Simulation summary

| Formula | System | Theory | Remark | Length of the shortest adsorbate-to-surface C-Ru bond [Å] |
|---|---|---|---|---|
| RuCp2 adsorbed on bare Ru(10-10) | coverage 1.09 per nm², intact | rev-vdW-DF2 | at best metastable, as a reacted form is lower in r2SCAN+rVV10 | 2.36 |